Calculated properties

Calculations on tetragonal NaLiS in No. 129 with r2SCAN+rVV10 yield a theoretical density of 1.82 g/cm³, an energy above the convex hull of competing phases of 51 meV per atom and an atomization energy per atom of 3.30 eV per atom. With r2SCAN+rVV10, we obtain for B3 CaSe (NM calculation) a theoretical density of 2.84 g/cm³ and an atomization energy per atom of 4.45 eV per atom. When CaSe (Fm-3m) is measured, the density is 3.8 g/cm³ and the cohesive energy is 191 kcal/mol (298 K). With r2SCAN+rVV10, we obtain for ScAl4Bi4 in Pm (no spin) a theoretical density of 7.14 g/cm³, an atomization energy per atom of 3.43 eV per atom and a density of states at the Fermi level of 0.287 per eV per atom. With r2SCAN, we obtain for monoclinic Y₂GaN₃ in No. 15 a theoretical density of 5.91 g/cm³ and an atomization energy per atom of 5.60 eV per atom. Calculations on monoclinic Ir₂VO₇ in No. 15 with r2SCAN+rVV10 yield a theoretical density of 8.88 g/cm³, an energy above the convex hull of competing phases of 118 meV per atom, an atomization energy per atom of 5.36 eV per atom and a density of states at the Fermi level of 0.27 per eV per atom. Calculations on FeGaAlRhO6 in P3m1 with r2SCAN+U yield a theoretical density of 5.75 g/cm³ and an energy above the convex hull of competing phases of 57 meV per atom. Calculations on Cu5TeS4 in P-3m1 with r2SCAN+rVV10 yield a theoretical density of 5.30 g/cm³, an energy above the convex hull of competing phases of 14 meV per atom, an atomization energy per atom of 3.78 eV per atom and a density of states at the Fermi level of 0.52 per eV per atom. With r2SCAN, we obtain for monoclinic Ho₂Mn₂Fe₂Si₂CN in No. 12 a theoretical density of 7.74 g/cm³, an energy above the convex hull of competing phases of 73 meV per atom and a density of states at the Fermi level of 0.35 per eV per atom. Calculations on thiospinel CuV₂S₄ with r2SCAN yield a theoretical density of 4.07 g/cm³, an energy above the convex hull of competing phases of 20 meV per atom, an atomization energy per atom of 4.58 eV per atom and a density of states at the Fermi level of 0.53 per eV per atom. Measurements on it find a density of 4.12 g/cm³ (spinel, X-ray density). Calculations on tetragonal Au₆AlSi in No. 121 with r2SCAN yield a theoretical density of 13.75 g/cm³, an energy above the convex hull of competing phases of 103 meV per atom, an atomization energy per atom of 3.64 eV per atom and a density of states at the Fermi level of 0.32 per eV per atom. With r2SCAN+rVV10, we obtain for tetragonal RbAgSnBi₂ in No. 107 a theoretical density of 7.67 g/cm³, an energy above the convex hull of competing phases of 31 meV per atom, an atomization energy per atom of 2.71 eV per atom and a density of states at the Fermi level of 0.29 per eV per atom. With r2SCAN, we obtain for orthorhombic YFe₂CAs in No. 63 a theoretical density of 6.68 g/cm³, an energy above the convex hull of competing phases of 231 meV per atom, an atomization energy per atom of 5.28 eV per atom and a density of states at the Fermi level of 0.15 per eV per atom. Calculations on orthorhombic OsGaAl in No. 43 with r2SCAN yield a theoretical density of 11.42 g/cm³, an energy above the convex hull of competing phases of 22 meV per atom and an atomization energy per atom of 5.25 eV per atom. With r2SCAN+U, we obtain for Pb2ZrMoO6 in C2 a theoretical density of 8.29 g/cm³ and an energy above the convex hull of competing phases of 35 meV per atom. Calculations on hexagonal ThCoSn in No. 189 with PBEsol yield a theoretical density of 11.13 g/cm³, an energy above the convex hull of competing phases of -69 meV per atom and a density of states at the Fermi level of 0.28 per eV per atom. Calculations on triclinic CrTiF₈ in No. 2 with r2SCAN+U+rVV10 yield a theoretical density of 3.45 g/cm³ and an energy above the convex hull of competing phases of 2 meV per atom. With r2SCAN+rVV10, we obtain for GeSb6I2 in P-3m1 a theoretical density of 5.82 g/cm³, an energy above the convex hull of competing phases of 36 meV per atom, an atomization energy per atom of 2.71 eV per atom and a density of states at the Fermi level of 0.07 per eV per atom. Calculations on tetragonal W₇Ge₃ in No. 129 with r2SCAN yield a theoretical density of 16.13 g/cm³, an energy above the convex hull of competing phases of 87 meV per atom, an atomization energy per atom of 6.65 eV per atom and a density of states at the Fermi level of 0.33 per eV per atom. With r2SCAN+rVV10, we obtain for IrMo3Te5 in C2/m a theoretical density of 8.36 g/cm³, an energy above the convex hull of competing phases of 99 meV per atom, an atomization energy per atom of 4.45 eV per atom and a density of states at the Fermi level of 0.32 per eV per atom. Calculations on cubic CrFeAl₂ in No. 225 with r2SCAN yield a theoretical density of 5.23 g/cm³, an energy above the convex hull of competing phases of 52 meV per atom, an atomization energy per atom of 4.02 eV per atom and a density of states at the Fermi level of 0.44 per eV per atom. Calculations on triclinic Cu₂VO₅ in No. 2 with r2SCAN yield a theoretical density of 4.52 g/cm³, an energy above the convex hull of competing phases of 18 meV per atom and an atomization energy per atom of 4.81 eV per atom. Calculations on Ti4O3N2 in Pmmn with r2SCAN yield a theoretical density of 4.90 g/cm³, an energy above the convex hull of competing phases of 19 meV per atom, an atomization energy per atom of 6.70 eV per atom and a density of states at the Fermi level of 0.40 per eV per atom. Calculations on monoclinic Cu₆Sn in No. 11 with r2SCAN yield a theoretical density of 8.89 g/cm³, an energy above the convex hull of competing phases of 24 meV per atom, an atomization energy per atom of 3.78 eV per atom and a density of states at the Fermi level of 0.28 per eV per atom. Calculations on CoTaS4 in Cm with r2SCAN+rVV10 yield a theoretical density of 5.55 g/cm³ and an atomization energy per atom of 5.10 eV per atom.